tetragonal TaTi3Mo2Pt2 (I4mm, No. 107) was studied in PET-OMAD-S (machine-learned potential), where its bulk modulus equals 193 GPa.

Within PET-OMat-S (machine-learned potential), tetragonal Pt2Si (I4/mmm, No. 139) is found to have a bulk modulus of 205 GPa.

Within PET-OMAD-S (machine-learned potential), triclinic Ag6Cd2HgSn3S6Se6 (P1, No. 1) is found to have a bulk modulus of 51 GPa.

hexagonal Sr3PdAl3Ge2 (P-62m, No. 189) was studied in MACE-MPA-0 (machine-learned potential), where its bulk modulus equals 49 GPa.

tetragonal Ba2NiO4 (I4/mmm, No. 139) was studied in HSE, where its bulk modulus equals 100 GPa.

Within r²SCAN, tetragonal Y3Pd2Ga (P4/mmm, No. 123) is found to have a bulk modulus of 85 GPa.

monoclinic LaPtGeSi (P21/m, No. 11) was studied in GGA-PBEsol (remark: doubtful: it relaxed to a cell whose proportions differ from the given one's by over 8%), where its bulk modulus equals 118 GPa.

trigonal Ta2MoCo9 (P-3m1, No. 164) was studied in EAM (force field), where its bulk modulus equals 196 GPa.

tetragonal Sr4ZnCdGe4O2S12 (P-4, No. 81) was studied in HSE, where its bulk modulus equals 44 GPa.

trigonal La3Y2LuO9 (P3m1, No. 156) was studied in GGA-PBEsol, where its bulk modulus equals 106 GPa.

orthorhombic MgHgSe2 (Pmn21, No. 31) was studied in PET-OMAD-S (machine-learned potential), where its bulk modulus equals 47 GPa.

tetragonal BaAg2InSe4 (I-42m, No. 121) was studied in PET-MAD-S 1.6 (machine-learned potential), where its bulk modulus equals 44 GPa.

tetragonal Ru2CuO6 (P42/mnm, No. 136) was studied in MACE-MPA-0 (machine-learned potential), where its bulk modulus equals 187 GPa.

Within GGA-PBEsol, tetragonal Ta5VCr2 (I4/mmm, No. 139) is found to have a bulk modulus of 216 GPa.

tetragonal WFeIr2 (I4/mmm, No. 139) was studied in PET-OMat-S (machine-learned potential), where its bulk modulus equals 210 GPa.

Within MACE-MPA-0 (machine-learned potential), tetragonal CaPd4P2 (P42/mnm, No. 136) is found to have a bulk modulus of 117 GPa.

tetragonal Nb5TaGe4 (P4/m, No. 83) was studied in SevenNet-l3i5 (machine-learned potential), where its bulk modulus equals 163 GPa.

Within SevenNet-0 (machine-learned potential), hexagonal Sc3Ru3BP2 (P-62m, No. 189) is found to have a bulk modulus of 182 GPa.

hexagonal MoPd5 (P-62m, No. 189) was studied in EAM (force field), where its bulk modulus equals 164 GPa.

rhombohedral Cs5CuBi2 (R-3m, No. 166) was studied in GGA-PBEsol, where its bulk modulus equals 13 GPa.

orthorhombic Mo2WPt6Cu2Ni (Amm2, No. 38) was studied in MACE-MPA-0 (machine-learned potential), where its bulk modulus equals 217 GPa.

Within PET-OMat-S+D3(BJ) (machine-learned potential), monoclinic Mg2Zn2Te3Se (Pm, No. 6) is found to have a bulk modulus of 45 GPa.

Within r²SCAN, monoclinic Mo2Mn2VCo (C2/m, No. 12) is found to have a bulk modulus of 279 GPa.

hexagonal NbMo3Co3 (P-6m2, No. 187) was studied in PET-OMat-S (machine-learned potential), where its bulk modulus equals 224 GPa.